Calculated properties

## the reaction O2* → 2 O* on Rh(211) precovered with 1.7 (EtCp) per nm², 1.78 nm² cell
r²SCAN+rVV10//rev-vdW-DF2 results
remark: the same calculation in rev-vdW-DF2 missed its lab check on clean surfaces' barriers; any barrier to entering the layer is left out; the slab's lower magnetic state isn't used
transition-state energy relative to the gas-phase reactant: -2.03 eV

## H₂ adsorbed on Si-terminated TaSi₂(101̄2) precovered with 5.2 Cl per nm², in-plane cell area 1.53 nm²
RPBE//rev-vdW-DF2 results
remark: the same calculation in rev-vdW-DF2 missed its lab check on clean surfaces
adsorption energy E_ads (negative = bound): 0.01 eV
coverage-induced change in adsorption energy from the clean surface (positive if weaker): 0.00 eV